compound; space group; functional; result
PtB; R-3m; r²SCAN; "mean atoms-in-molecules (AIM) basin volume for Pt 17.5 Å^3; mean atoms-in-molecules (AIM) basin volume for B 5.8 Å^3"
SrSeO4; I4_1/amd; r²SCAN; "mean atoms-in-molecules (AIM) basin volume for Sr 16.5 Å^3; mean atoms-in-molecules (AIM) basin volume for Se 8.1 Å^3; mean atoms-in-molecules (AIM) basin volume for O 17.1 Å^3"